Simulation summary

crystal & symmetry & system & theory & remark & result \\
\hline
HCOOH adsorbed on Rh(211) precovered with 1.7 (Cp) per nm² & - & 1.78 nm² cell & optB88-vdW//rev-vdW-DF2 & the same calculation in rev-vdW-DF2 missed its lab check on clean surfaces; the search may have missed a lower arrangement of the layer; the clean surface's cell may differ in width & change in adsorption energy from the clean surface (positive if weaker) -0.01 eV \\
reaction Al(N(CH3)2)2* → Al(N(CH3)2)* + N(CH3)2* on Al/Co-terminated CoAl(110) precovered with 14.3 Al per nm² & - & A = 0.91 nm² & RPBE//rev-vdW-DF2 & this method puts whole depositions too far uphill & reaction energy (each species adsorbed separately) 0.20 eV \\
aluminum nitride (AlN) & - & substitutional palladium on the aluminum site (Pd_Al), charge 0, spin 3/2, about C3v symmetry, nucleus: Al with 4 N at 1.88 to 1.89 Å, 3.11 Å from the atom with the most spin, mean of 3 alike & r2SCAN on HSE06 geometries & the isotropic part lacks core polarization & isotropic ²⁷Al hyperfine coupling a -1.44 MHz; axial ²⁷Al hyperfine coupling b (A∥ = a + 2b) 0.45 MHz \\
amorphous Ga-Zn oxide (Ga:Zn = 5:1) & - & Ga atom (bonded to 4 O at 1.81 to 1.90 Å), defect-free, quenched sample 8 & r²SCAN & such values missed their lab check; a learned potential made the glass & quadrupole coupling C_Q of ⁷¹Ga -17.7 MHz; field-gradient asymmetry η 0.68 \\
non-polar orthorhombic HfO₂ (space group Pbcn) doped with 6.25 cat.% Ti & - & Hf₃₀Ti₂O₆₄ SQS supercell, one configuration, matched to the polar phase's (001) plane at +2% biaxial strain, own lowest-energy orientation & PBEsol & not checked against measurements & shortest edge of the pseudocubic cell 5.098 Å; middle edge of the pseudocubic cell 5.323 Å; longest edge of the pseudocubic cell 5.506 Å \\
Al(CH3CH(CH2)CH3)2 adsorbed on Al-terminated D023-ZrAl3(110) & - & - & r2SCAN+rVV10//rev-vdW-DF2 & the same calculation in rev-vdW-DF2 missed its lab check; some starts fell apart, so it may be short-lived & formation energy (against Al(s), CH4(g) and H2(g)) 4.66 eV \\
indium nitride (InN) & - & substitutional yttrium on the indium site (Y_In), defect conc. 1E20/cm³, charge 0 & HSE06 (partly with r2SCAN force constants) + T-matrix and Boltzmann transport & the same calculation in r2SCAN missed its lab check & mean phonon-defect scattering rate (0.5 THz) 0.015 ns⁻¹; mean phonon-defect scattering rate (1 THz) 0.22 ns⁻¹; mean phonon-defect scattering rate (1.5 THz) 1.0 ns⁻¹; mean phonon-defect scattering rate (2 THz) 3.1 ns⁻¹; mean phonon-defect scattering rate (3 THz) 9.6 ns⁻¹; mean phonon-defect scattering rate (4 THz) 11 ns⁻¹ \\
rutile GeO₂ & - & substitutional copper on the germanium site (Cu_Ge), +1 charge state, total spin 2, close to C2v & PBEsol on HSE06 geometries & not a gapped ground state in this method & net spin on all the Cu atoms 0.99 electrons; net spin on all the Ge atoms -0.03 electrons; net spin on all the O atoms 3.04 electrons \\
a Si vacancy near the interface of ZrO2/SiO2 on Si(001) & - & 7.2 Å into the Si from interface 1, the upper (001) face of Si against SiO2, at a site bonded to 4 Si & r²SCAN & one site in one model; a nearby site is lower; a lower state of another sort isn't counted; the same calculation in HSE06 missed its lab check & transition level above valence band of Si (+1/0) 0.09 eV \\
a-InGaZnO (In:Ga:Zn = 1:4:1) & - & In atom (with a share of the trapped electrons; neighbours O at 2.10, 2.14, 2.21 and 2.57 Å; nearest metal Ga at 2.67 Å; 1.56 Å from the defect) at an O vacancy with one H 2.0 Å away (charge -1; as H on metal; the missing O was bonded to 1 In and 2 Ga; the metals nearest to the vacant site are Ga at 1.5 Å, In at 1.6 Å, Ga at 2.3 Å, Ga at 3.3 Å and Zn at 3.6 Å) & HSE06 on r2SCAN geometries & such values missed their lab check, which had only other elements; a learned potential made the glass; metals trap two of the electrons, and in HSE06 such forms are almost never as stable as charge +1 & quadrupole coupling C_Q of ¹¹⁵In -312 MHz; field-gradient asymmetry η 0.43 \\
MoCp2Cl2 adsorbed on Mo(110) precovered with 1.7 (Cp) per nm² & - & A = 1.75 nm² & optB88-vdW//rev-vdW-DF2 & the same calculation in rev-vdW-DF2 missed its lab check on clean surfaces; an adsorbed state may be short-lived; it may split as it lands & change in adsorption energy from the clean surface (positive if weaker) 0.58 eV \\
Mg-decorated Σ3(111)/[11̄0] coherent twin GB in fcc-Al & - & substitutional (Al replaced), solute loading 1.21 atoms per nm² & r²SCAN & the solute's site lies off the boundary plane & shortest Mg-Al distance 2.85 Å; expansion normal to the boundary, relative to the clean one 0.04 Å \\
reaction WH2Cp2(g) + 4 CH3OH(g) → W(s) + 5 C2H4(g) + 4 HCHO(g) & - & - & r2SCAN+rVV10//rev-vdW-DF2 & this method missed its lab check, putting depositions too far uphill & electronic reaction energy 4.80 eV; reaction free energy with each gas at 1 bar (200 °C) 1.15 eV; reaction free energy with each gas at 1 bar (300 °C) 0.49 eV; reaction free energy with each gas at 1 bar (400 °C) -0.17 eV \\
α-quartz SiO₂ & P3₂21, No. 154 & lithium at an interstitial site adjacent to substitutional carbon on the oxygen site (Liᵢ–C_O), total magnetic moment 1 μB for q = 0 and 0 μB for q = -1 & DD-r2SCAN & such values missed their lab check & vertical emission energy if radiative (electron capture at charge 0) 3.08 eV; vertical photoionization energy (electron release from charge -1) 5.64 eV; vertical emission energy if radiative (hole capture at charge -1) 4.94 eV; vertical photoionization energy (hole release from charge 0) 7.50 eV \\
gas-phase reaction SiF3(OAc) → SiF3 + OAc & - & - & CCSD(T)//PBE0-D3(BJ) & not checked against measurements; the program warned about an electronic state & bond dissociation enthalpy at 298 K 531.3 kJ/mol \\
a-InGaO (In:Ga = 1:1) & - & O atom (bonded to 3 In and 1 Ga at 1.94 to 2.34 Å), pristine, quenched model 6 & HSE06 on r2SCAN geometries & such values missed their lab check; a learned potential made the glass & quadrupole coupling C_Q of ¹⁷O -1.84 MHz \\
Zn₄SeS₃ & P4̄3m, No. 215 & substitutional zirconium on the zinc site (Zr_Zn), alloy with an ordered atomic arrangement & r²SCAN & the spin is unsure & unpaired electrons (charge +2) 0.0; unpaired electrons (charge +1) 1; unpaired electrons (charge 0) 2; local moment on the Zr atom (charge +1, in its PAW sphere) 0.65 μB; local moment on the Zr atom (charge 0, in its PAW sphere) 1.17 μB \\
amorphous In-Zn oxide (In:Zn = 1:2) & - & O atom (neighbours Zn at 1.97 Å (which has 4 O), In at 2.07 Å (5 O), Zn at 2.10 Å (5 O), Zn at 2.41 Å (4 O); 2.37 Å from the defect) at an O vacancy (charge +2; the missing O was bonded to 2 In and 2 Zn; nearest metals Zn at 2.3 Å, Zn at 2.3 Å, In at 2.7 Å, In at 3.0 Å and Zn at 3.0 Å) & r2SCAN with half a core hole & such values missed their lab check; a learned potential made the glass & shift of the onset of the O K-edge absorption (relative to the same atom without the defect) -0.39 eV; shift of the centroid of the O K-edge absorption (relative to the same atom without the defect) -0.29 eV \\
H-terminated Si₀.₅Ge₀.₅(100)-(2×1) with one H per dimer atom & - & etch step (*Si)Ge(OH)3 + H2O(g) → *SiH + Ge(OH)4(g) (H2O breaking the last Ge-Si back bond; once the site has reacted with 2 H2O), four-coordinate Ge site, Ge-O = 1.78/1.79/1.80 Å and Ge-Si = 2.39 Å in the initial state, 2.39 Å bond dissociates, 1.22 nm² periodic cell & RPBE//r2SCAN+rVV10 & r2SCAN+rVV10 missed its lab check on barriers; a lower path may exist; may include the relief of strain in an etched pit; one random arrangement of the alloy & reverse barrier (from the adsorbed products) 1.99 eV \\
a-InGaZnO (In:Ga:Zn = 2:3:1) & - & In atom (bonded to 5 O; 2.50 Å from the defect) at interstitial H (charge -1; as a hydroxyl; nearest metals Zn at 2.4 Å, In at 2.5 Å, In at 2.5 Å, Ga at 2.7 Å and Ga at 2.7 Å) & HSE06 on r2SCAN geometries & such values missed their lab check, which had only other elements; a learned potential made the glass; metals trap two of the electrons, and in HSE06 such forms are almost never as stable as charge +1 & quadrupole coupling C_Q of ¹¹⁵In 138 MHz \\
OH⁻-mediated Cd–S bond scission in the CdS model cluster Cd(OH)(H₂O)₂-SH in water & - & hydrolysis in 1 M etchant with 3 extra explicit solvent waters & ωB97M-V/C-PCM//B3LYP-D4 & this method missed its lab check; includes the metal's uptake of water; the metal may hold too few waters & Gibbs energy of the reactant complex relative to the separated reactants (25 °C) -43.7 kJ/mol; Gibbs energy of the transition state relative to the separated reactants (Cd-O forms and Cd-S breaks, 25 °C) 24.4 kJ/mol; Gibbs energy of the product complex relative to the separated reactants (25 °C) 20.0 kJ/mol \\
HfZrO4 & Pc & W on Hf's site next to interstitial H, polar orthorhombic phase, Hf and Zr in alternate (001) planes, charge -1, C1 symmetry, local vibrational mode: the 2nd highest of 3 & PBEsol at r2SCAN's lattice & - & harmonic wavenumber 1408 cm-1 \\
cubic ZnS (F-43m) with In on 1.56% of the Zn sites (4.0×10²⁰ cm⁻³) & - & periodic array of neutral dopants, at the undoped r2SCAN lattice, no spin-orbit coupling & TASK on r2SCAN geometries & not checked against measurements & share of the conduction band edge on In 18 %; spin splitting of the conduction band edge (minority minus majority) -0.297 eV \\
amorphous Y2Si2O7 & - & one H2 molecule & r2SCAN on r2SCAN+rVV10 geometries & not checked against measurements; a learned potential made the glass; in some cells a lower path may be missing & barrier to permeation (highest point of the easiest path through the glass, relative to the free gas, median over 5 cells) 1.52 eV; barrier to diffusion (highest point of the easiest path through the glass, relative to the lowest site, median over 5 cells) 1.49 eV \\